Calculated properties

Calculations on BeCo in No. 221 with r²SCAN yield a μ_0M_s of 0.31 T and a spin polarization P at the Fermi energy of -64 %. With r²SCAN, we obtain for Ti4V3Fe5 in Amm2 a μ_0M_s of 0.33 T and a spin polarization P at the Fermi energy of 23 %. With r2SCAN+U, we obtain for Mn<sub>4</sub>P<sub>7</sub>O<sub>24</sub> in No. 2 a μ_0M_s of 0.40 T. Calculations on Cd5MnCl12 in C2/m with r2SCAN+U+rVV10 yield a μ_0M_s of 0.13 T. Calculations on Ir<sub>3</sub>Ce in No. 194 with r²SCAN yield a μ_0M_s of 0.013 T and a spin polarization P at the Fermi energy of 3 %. With r2SCAN+rVV10, we obtain for CeRb<sub>2</sub>P<sub>2</sub>S<sub>7</sub> in No. 5 a μ_0M_s of 0.035 T. With r²SCAN, we obtain for Ga<sub>2</sub>MgBa<sub>3</sub> in No. 14 a μ_0M_s of 0.003 T and a spin polarization P at the Fermi energy of -40 %. With r²SCAN, we obtain for GaAuSc<sub>4</sub>C<sub>2</sub> in No. 187 a μ_0M_s of 0.023 T and a spin polarization P at the Fermi energy of 45 %. Calculations on Zn<sub>3</sub>AgY<sub>3</sub> in No. 12 with r²SCAN yield a μ_0M_s of 0.077 T and a spin polarization P at the Fermi energy of 9 %. Calculations on Pu<sub>2</sub>CsBr<sub>6</sub> in No. 162 with r2SCAN+U yield a μ_0M_s of 0.32 T. Calculations on RhNi<sub>6</sub>Fe<sub>2</sub> in No. 12 with r²SCAN yield a μ_0M_s of 1.29 T and a spin polarization P at the Fermi energy of -62 %. With r2SCAN+U+rVV10, we obtain for Sn<sub>2</sub>MnKCl<sub>8</sub> in No. 2 a μ_0M_s of 0.15 T. Calculations on YbGeF7 in P21 with r²SCAN yield a μ_0M_s of 0.10 T. Calculations on Cr2ZrSe4 in C2/m with r²SCAN yield a μ_0M_s of 0.59 T and a spin polarization P at the Fermi energy of 70 %. Calculations on AlRuCrHf in No. 216 with r²SCAN yield a μ_0M_s of 0.57 T. Calculations on AlAgZr in No. 74 with r²SCAN yield a μ_0M_s of 0.24 T and a spin polarization P at the Fermi energy of -3 %. With r²SCAN, we obtain for Pt<sub>4</sub>PdNi<sub>4</sub> in No. 139 a μ_0M_s of 0.46 T and a spin polarization P at the Fermi energy of -42 %. Calculations on CuCo<sub>2</sub>Hf<sub>3</sub> in No. 123 with r²SCAN yield a μ_0M_s of 0.17 T and a spin polarization P at the Fermi energy of 30 %. With r²SCAN, we obtain for ordered Hf<sub>0.5</sub>Ti<sub>0.5</sub>Mn in No. 123 a μ_0M_s of 0.67 T and a spin polarization P at the Fermi energy of -45 %. Calculations on Pt<sub>4</sub>Ni<sub>4</sub>V in No. 139 with r²SCAN yield a μ_0M_s of 0.25 T and a spin polarization P at the Fermi energy of -54 %. Calculations on PuLiRbCl<sub>5</sub> in No. 15 with r2SCAN+rVV10 yield a μ_0M_s of 0.24 T. With r²SCAN, we obtain for ordered K<sub>1.5</sub>Na<sub>0.5</sub>AmO<sub>3</sub> in No. 15 a μ_0M_s of 0.60 T. Calculations on AuIrBa<sub>4</sub> in No. 15 with r2SCAN+rVV10 yield a μ_0M_s of 0.020 T and a spin polarization P at the Fermi energy of -13 %. Calculations on Fe<sub>3</sub>Fr<sub>2</sub>F<sub>8</sub> in No. 12 with r2SCAN+U yield a μ_0M_s of 0.57 T.